First-principles data

Crystal & Case & Functional & Remark & ²H QCC (C_Q) [MHz] & Quadrupolar asymmetry parameter η_Q \\
\hline
amorphous InGaO_x (In/Ga = 2/1) & H atom (of a hydroxyl; nearest O at 0.998 and 1.79 Å; its O has In at 2.12 Å (which has 6 O), In at 2.17 Å (6 O), In at 2.34 Å (6 O)) at interstitial H (charge +1; as a hydroxyl; nearest metals In at 2.4 Å, In at 2.4 Å, In at 2.7 Å, Ga at 2.7 Å and Ga at 2.9 Å) & r²SCAN & such values missed their lab check, which had only other elements; a learned potential made the glass & 0.199 & 0.08 \\
amorphous mixed oxide of indium, gallium and zinc in the atomic proportions 1:1:4 & H atom (neighbours Ga at 1.63 Å (which has 3 O), Zn at 1.84 Å (3 O); nearest O at 2.80 and 2.82 Å) at an O vacancy holding two H (charge 0; as two H on metals; the missing O was bonded to 1 In, 1 Ga and 2 Zn; nearest metals Ga at 1.8 Å, Zn at 2.1 Å, In at 2.4 Å, Zn at 2.6 Å and Ga at 3.3 Å) & LAK on r²SCAN geometries & such values missed their lab check, which had only other elements; a learned potential made the glass & 0.065 & 0.37 \\
amorphous InZnO_x (In/Zn = 1/1) & H atom (neighbours Zn at 1.58 Å (which has 3 O), Zn at 1.88 Å (2 O); nearest O at 2.79 and 2.97 Å) at an O vacancy holding one H (charge -1; as H on metal; the missing O was bonded to 1 In and 2 Zn; nearest metals Zn at 1.8 Å, In at 2.4 Å, Zn at 2.4 Å, In at 3.4 Å and Zn at 3.7 Å) & r²SCAN & such values missed their lab check, which had only other elements; a learned potential made the glass; it may ionize in a larger cell; metals trap two of the electrons, and in HSE06 such forms are almost never as stable as charge +1 & 0.057 & 0.52 \\
amorphous Ga2O3 & H atom (of a hydroxyl; nearest O at 0.973 and 2.39 Å; its O has Ga at 1.90 Å (which has 5 O), Ga at 2.10 Å (6 O)) at interstitial H (charge +1; as a hydroxyl; nearest metals Ga at 2.3 Å, Ga at 2.6 Å, Ga at 2.7 Å, Ga at 2.7 Å and Ga at 2.9 Å) & HSE06 on r²SCAN geometries & such values missed their lab check, which had only other elements; a learned potential made the glass & 0.277 & 0.07 \\
amorphous InZnO_x (In/Zn = 2/1) & H atom (of a hydroxyl; nearest O at 1.018 and 1.58 Å; its O has In at 2.13 Å (which has 5 O), Zn at 2.25 Å (4 O), In at 2.28 Å (6 O)) at interstitial H (charge +1; as a hydroxyl; nearest metals In at 2.5 Å, In at 2.6 Å, Zn at 2.7 Å, In at 2.8 Å and Zn at 2.9 Å) & LAK on r²SCAN geometries & such values missed their lab check, which had only other elements; a learned potential made the glass & 0.149 & 0.12 \\
amorphous Ga-Zn oxide (Ga:Zn = 1:2) & H atom (neighbours Zn at 1.66 Å (which has 3 O), Zn at 1.69 Å (2 O); nearest O at 2.63 and 2.93 Å) at an O vacancy holding one H (charge -1; as H on metal; the missing O was bonded to 1 Ga and 2 Zn; nearest metals Zn at 1.4 Å, Ga at 1.6 Å, Zn at 2.3 Å, Zn at 3.2 Å and Zn at 3.3 Å) & LAK on r²SCAN geometries & such values missed their lab check, which had only other elements; a learned potential made the glass; metals trap two of the electrons, and in HSE06 such forms are almost never as stable as charge +1 & 0.065 & 0.41 \\
amorphous In-Ga-Zn oxide (In:Ga:Zn = 4:1:1) & H atom (neighbours Ga at 1.69 Å (which has 3 O), In at 2.08 Å (5 O); nearest O at 2.53 and 2.65 Å) at an O vacancy holding one H (charge +1; as H on metal; the missing O was bonded to 2 In, 1 Ga and 1 Zn; nearest metals Ga at 1.6 Å, Zn at 2.1 Å, In at 2.4 Å, In at 2.5 Å and Ga at 3.2 Å) & r²SCAN & such values missed their lab check, which had only other elements; a learned potential made the glass & 0.042 & 0.67 \\
amorphous In-Ga-Zn oxide (In:Ga:Zn = 3:2:1) & H atom (of a hydroxyl; nearest O at 0.985 and 1.85 Å; its O has Zn at 2.03 Å (which has 3 O), In at 2.23 Å (6 O)) at interstitial H (charge +1; as a hydroxyl; nearest metals Zn at 2.4 Å, In at 2.6 Å, Zn at 2.8 Å, Ga at 3.2 Å and Ga at 3.4 Å) & LAK on r²SCAN geometries & such values missed their lab check, which had only other elements; a learned potential made the glass & 0.239 & 0.08 \\
amorphous GaZnO_x (Ga/Zn = 5/1) & H atom (of a hydroxyl; nearest O at 1.005 and 1.61 Å; its O has Ga at 1.96 Å (which has 5 O), Ga at 1.97 Å (5 O)) at interstitial H (charge +1; as a hydroxyl; nearest metals Ga at 2.3 Å, Ga at 2.4 Å, Ga at 2.5 Å, Ga at 2.6 Å and Ga at 3.4 Å) & r²SCAN & such values missed their lab check, which had only other elements; a learned potential made the glass; includes a lasting rearrangement of the glass & 0.178 & 0.19 \\
amorphous GaZnO_x (Ga/Zn = 1/5) & H atom (neighbours Zn at 1.64 Å (which has 2 O), Ga at 1.83 Å (4 O), Zn at 2.20 Å (3 O); nearest O at 2.35 and 2.61 Å) at an O vacancy holding one H (charge -1; as H on metal; the missing O was bonded to 1 Ga and 3 Zn; nearest metals Zn at 1.6 Å, Zn at 2.2 Å, Zn at 2.2 Å, Ga at 2.3 Å and Zn at 3.3 Å) & r²SCAN & such values missed their lab check, which had only other elements; a learned potential made the glass; it may ionize in a larger cell; metals trap two of the electrons, and in HSE06 such forms are almost never as stable as charge +1 & 0.062 & 0.50 \\
amorphous InZnO_x (In/Zn = 1/5) & H atom (of a hydroxyl; nearest O at 0.982 and 1.84 Å; its O has Zn at 1.93 Å (which has 4 O), Zn at 1.97 Å (4 O)) at interstitial H (charge +1; as a hydroxyl; nearest metals Zn at 2.4 Å, Zn at 2.6 Å, Zn at 2.6 Å, Zn at 2.8 Å and Zn at 2.9 Å) & LAK on r²SCAN geometries & such values missed their lab check, which had only other elements; a learned potential made the glass; includes a lasting rearrangement of the glass & 0.239 & 0.05 \\
amorphous mixed oxide of indium, gallium and zinc in the atomic proportions 2:1:2 & H atom (neighbours Zn at 1.87 Å (which has 3 O), In at 1.97 Å (5 O), In at 2.18 Å (4 O); nearest O at 2.71 and 2.73 Å) at an O vacancy holding one H (charge +1; as H on metal; the missing O was bonded to 2 In and 1 Zn; nearest metals In at 2.0 Å, Zn at 2.1 Å, In at 2.1 Å, Zn at 2.9 Å and Ga at 3.6 Å) & r²SCAN & such values missed their lab check, which had only other elements; a learned potential made the glass; the sign means little, as η is near 1 & 0.033 & 0.98 \\